Simulation summary

Compound  Symmetry  System  Theory  Remark  E_vac − E_VBM [eV]  measured
BeZn2S3  P3m1  (11-20) surface, 3.7 Å film  GGA-PBEsol  -  6.4  -
trigonal tellurium  -  (0001)-oriented surface, film thickness 11.9 Å  PBEsol+D3  -  5.2  Te (P3121): ionisation energy 4.9 eV (sum of gap and electron affinity)
CdHgS2  P3m1  (11-20) surface, 4.2 Å film  GGA-PBEsol  -  5.9  -
carbon dioxide  P3₂21  (0001)-oriented surface, film thickness 7.7 Å  GGA-PBEsol  -  9.2  -
magnesium silicide  -  (111) film, approximately 15 Å thick  AM05  -  3.2  -
MgZnO₂  R-3m  (10-10)-oriented surface, film thickness 5.2 Å  PBEsol+D3  -  3.9  -
Bi2OS2  P4/nmm  sheet, 2 layers  r²SCAN  -  5.1  -
InBeN  Cmce  (001)-oriented surface, film thickness 5.0 Å  r²SCAN  -  4.3  -
Sc₄AlInN₆  C2/m  (010)-oriented surface, film thickness 9.4 Å  GGA-PBEsol  -  3.6  -
PbCl2-type barium iodide  -  (010)-oriented surface, film thickness 8.2 Å  optB88-vdW  -  6.5  -
GaGeTe  R-3m  sheet, 2 layers  DFT-LDA  -  4.9  -
Sb4Se5S  Pmn21  sheet, 1 layer  revPBE+D3  doubtful  5.2  -
InGaSSe  R3m  sheet, 3 layers  PBE+D3(BJ)  doubtful  5.7  -
Sr₂TiSnO₆  I4/m  (100)-oriented surface, film thickness 8.4 Å  GGA-PBEsol  -  6.2  -
aluminum chloride  -  neutral point defect V_Cl in a sheet, 32-atom simulation cell  r²SCAN  -  5.2  -
CrFeBr₆  R3  sheet, 1L  DFT-LDA  not the ground state  6.4  -
zinc-blende gallium arsenide  -  (110)-oriented surface, film thickness 22.0 Å  GGA-PBE  -  4.8  ionisation energy 5.5 eV (zinc blende, single crystal, (110) face, cleaved in UHV)
Zn₂SSe  R3m  (11-20)-oriented surface, film thickness 3.9 Å  GGA-PBEsol  -  5.9  -
Hg₂SeTe  P3m1  (11-20)-oriented surface, film thickness 9.1 Å  DFT-LDA  -  5.5  -
lead selenide  -  (110) film, approximately 13 Å thick  DFT-LDA  -  5.0  -
germanium telluride  -  sheet  r²SCAN  -  4.3  -
MgCoO₂  Pmn2₁  (100)-oriented surface, film thickness 9.8 Å  PBE0  not the ground state  6.1  -
chalcopyrite CuAlS2  I-42d  (110) surface, 3.8 Å film  DFT-LDA  -  6.0  -
SbAsO₄  -  point defect N_O (site 3 of 3) in a sheet, 1/16 substitution  r²SCAN  -  6.9  -